Task: estimate the PBEsol ΔSCF on r2SCAN+rVV10 geometries result for an O atom (in C5H7O2; bonded to C, and to Zr of the surface; one of 2 alike) of reacted acetylacetone (enol) (split into C5H7O2 (on Zr) and H (on O)) on pristine (-111) facet of m-ZrO₂ (at a coverage of 0.75/nm²) (remark: not checked against measurements; other products may be lower).
Answer: shift in oxygen 1s binding energy from that of oxygen bonded to carbon in acetylacetone vapor -0.67 eV

Task: estimate the DFT-PBEsol result for Li_Si in 3C-SiC (uncharged, 3 unpaired e⁻) (remark: from a small supercell, whose images affect the defect strongly).
Answer: d(Li–C) for the 3 closest C atoms 2.08 Å, Li–C stretching force constant for the 3 nearest C neighbors 2.9 eV/Å², Li–C distance (4th nearest C atom) 2.09 Å and spring constant along the line from lithium to the 4th closest carbon atom 3.3 eV/Å²

Q: What does DFT-r2SCAN give for the C_i–C_i defect pair in Mo (space group Im-3m, No. 229) (supercell, N_sites = 108)?
A: The C–C distance in the lowest-energy configuration found is 2.86 Å.

Q: What does transition-state theory on HSE06-D3(BJ)//r2SCAN+rVV10 give for the reaction O-[C4H12NSi]* + AlMe3 → O-AlMe2* + [C4H12NSi]Me (AlMe3 = trimethylaluminium) at a full inhibitor layer of bis(dimethylamino)dimethylsilane (bound by SiMe2(NMe2)2 + H* → SiC4H12N* + C2H7N; 2.1 per nm²) on amorphous SiO₂ with 4.1 OH/nm² (10 Pa gas pressure, 1.45 nm² cell) (remark: not checked against measurements; one patch of a glass that a learned potential made; other bonds change too; the slab has a lower form; with estimated vibrations)?
A: The lg(r_net / s⁻¹) per site, competing pathways excluded, T = 150 °C is -11.0, the lg(r_net / s⁻¹) per site, competing pathways excluded, T = 250 °C is -9.1 and the lg(r_net / s⁻¹) per site, competing pathways excluded, T = 350 °C is -7.9.

Task: estimate the DFT-r2SCAN result for Cu₅Ca (space group P6/mmm, No. 191) (r2SCAN-relaxed structure).
Answer: ρ₀λ product along a (constant mean free path approximation) 12.5 ×10⁻¹⁶ Ω m², ρ₀λ product along c (constant mean free path approximation) 6.68 ×10⁻¹⁶ Ω m² and constant-mean-free-path ρλ (harmonic mean over the three principal axes) 9.67 ×10⁻¹⁶ Ω m²

Task: estimate the r2SCAN+rVV10 result for the band of the antisymmetric deformation of SiH3 bonded to Si (mixed with the antisymmetric deformation of SiH3 bonded to Ge; 2 modes per cell) at the reacting site after the step Si2H6(g) → SiH3* + SiH3* (at neighbouring atoms of two dimers in one row (bare Si and bare Ge)) on Si(001)-2×1 with all other surface sites capped by H (cell area 2.4 nm²) (remark: the product may have lower forms).
Answer: harmonic freq. (intensity-weighted avg.) 940 cm-1 and harmonic frequency of the deuterated isotopologue (D replacing H) 673 cm-1

Task: estimate the DFT-HSE06 result for near-interface oxygen vacancy in a-Al₂O₃/a-InGa₃Zn₂O₈ (distance to interface 1 = 0.3 Å, in a-InGa₃Zn₂O₈, nearest neighbors 1 × Al, 1 × Ga, 1 × Zn) (remark: one site in one model; shallow levels aren't counted; includes a wider rearrangement of the stack; a lower structure may be missing).
Answer: stable defect charge from VBM to CBM of amorphous InGa₃Zn₂O₈ 2 e

Task: estimate the ωB97M-V/SMD//B3LYP-D4 result for Si(SiH₃)₂(OH)-SiH₃ + HF + H₃O⁺ (aqueous Si–Si cleavage, Si cluster model) (explicit solvation by 3 extra waters, 1 molar etchant in preassociated form, associative channel) (remark: this method missed its lab check; a structure keeps a stray imaginary mode).
Answer: free energy of the product complex with respect to the isolated reactants at 25 °C -88.6 kJ/mol